Computed values

With MACE-MPA-0 (machine-learned potential), we obtain for the (001) surface plane of ZrInSn (Cmcm) (10.4 Å film) a surface energy of 0.98 J/m2. With HSEsol, we obtain for the (010) surface plane of NbCoAl (Pnma) (7.7 Å film) (remark: doubtful: it includes the strain energy of another functional's geometry) a surface energy of 2.40 J/m2.